- wurtzite AlN with Zn on 8.33% of the cation sites and Ta on 4.17% of the cation sites, stress-free, one quasi-random Al42Zn4Ta2N48 cell, single domain: r²SCAN+rVV10 (remark: not checked against measurements) piezoelectric modulus e$_{33}$ 1.58 C m⁻², piezoelectric modulus e$_{31}$ -0.57 C m⁻², piezoelectric modulus e$_{15}$ -0.30 C m⁻², piezoelectric stress constant e$_{31}$,f of a clamped thin film -1.09 C m⁻²
- wurtzite AlN with Ca on 8.33% of the cation sites and Ti on 8.33% of the cation sites, (0001) film at +3% biaxial strain, one quasi-random Al40Ca4Ti4N48 cell, single domain: LDA (remark: not checked against measurements) piezoelectric modulus e$_{33}$ 2.79 C m⁻², piezoelectric modulus e$_{31}$ -0.52 C m⁻², piezoelectric modulus e$_{15}$ -0.16 C m⁻², piezoelectric stress constant e$_{31}$,f of a clamped thin film -2.20 C m⁻²
- Ce-alloyed polar Pca2₁ Hf$_{0.5}$Zr$_{0.5}$O$_2$ with Ce on 12.5% of cation sites, biaxially strained (0%) (001) film, one Hf$_{14}$Zr$_{14}$Ce$_4$O$_{64}$ special quasi-random supercell, monodomain state, direction 1 the long axis and direction 3 the polar axis, with P measured from fluorite: r²SCAN+rVV10 (remark: not checked against measurements) piezoelectric modulus e$_{33}$ -1.64 C m⁻², piezoelectric modulus e$_{31}$ -1.47 C m⁻², piezoelectric modulus e$_{32}$ -1.56 C m⁻², piezoelectric modulus e$_{15}$ -0.17 C m⁻², piezoelectric modulus e$_{24}$ 0.68 C m⁻²
- polar orthorhombic (Pca21) Hf0.5Zr0.5O2 with uncompensated vacancies on 1.56% of the O sites, (111) film at -2% biaxial strain, one quasi-random Hf16Zr16O63 cell, single domain, axis 1 the long one and 3 along the polarization as counted from fluorite: GGA-PBEsol (remark: not checked against measurements) piezoelectric modulus e$_{33}$ -2.07 C m⁻², piezoelectric modulus e$_{31}$ -1.17 C m⁻², piezoelectric modulus e$_{32}$ -1.67 C m⁻², piezoelectric modulus e$_{15}$ -0.16 C m⁻², piezoelectric modulus e$_{24}$ 0.77 C m⁻²
- Mg-substituted wurtzite ZnO (75% cation-site substitution), zero stress, one Mg$_{36}$Zn$_{12}$O$_{48}$ special quasirandom structure (SQS), single-domain: LDA (remark: not checked against measurements) piezoelectric modulus e$_{33}$ 1.79 C m⁻², piezoelectric modulus e$_{31}$ -0.71 C m⁻², piezoelectric modulus e$_{15}$ -0.44 C m⁻², piezoelectric stress constant e$_{31}$,f of a clamped thin film -1.96 C m⁻²
- Ge-alloyed polar Pca2₁ Hf$_{0.5}$Zr$_{0.5}$O$_2$ with Ge on 6.25% of cation sites, biaxially strained (-2%) (001) film, one Hf$_{15}$Zr$_{15}$Ge$_2$O$_{64}$ special quasi-random supercell, monodomain state, direction 1 the long axis and direction 3 the polar axis, with P measured from fluorite: r²SCAN (remark: not checked against measurements) piezoelectric modulus e$_{33}$ -1.05 C m⁻², piezoelectric modulus e$_{31}$ -1.80 C m⁻², piezoelectric modulus e$_{32}$ -1.90 C m⁻², piezoelectric modulus e$_{15}$ -0.26 C m⁻², piezoelectric modulus e$_{24}$ 0.84 C m⁻²
- wurtzite-structure AlN alloyed with La at 8.33% cation-site occupancy, La atoms filling entire columns along c, fully relaxed Al$_{44}$La$_4$N$_{48}$ supercell, single-domain: r²SCAN+rVV10 (remark: not checked against measurements) piezoelectric modulus e$_{33}$ 1.03 C m⁻², piezoelectric modulus e$_{31}$ -0.50 C m⁻², piezoelectric modulus e$_{15}$ -0.49 C m⁻², piezoelectric stress constant e$_{31}$,f of a clamped thin film -0.76 C m⁻²
- Zn and Zr co-doped wurtzite GaN (16.7% and 16.7% of cation sites, respectively), zero stress, one Ga$_{32}$Zn$_8$Zr$_8$N$_{48}$ special quasirandom structure (SQS), single-domain: HSE06 (remark: not checked against measurements) piezoelectric modulus e$_{33}$ 1.69 C m⁻², piezoelectric modulus e$_{31}$ -0.49 C m⁻², piezoelectric modulus e$_{15}$ -0.26 C m⁻², piezoelectric stress constant e$_{31}$,f of a clamped thin film -1.21 C m⁻²